First-principles data

Q: What does HSE give for CuAuPt4(110) (P4/mmm) (thickness t = 5.9 Å) (remark: doubtful: it includes the strain energy of another functional's geometry)?
A: The surface energy γ is 1.80 J m⁻².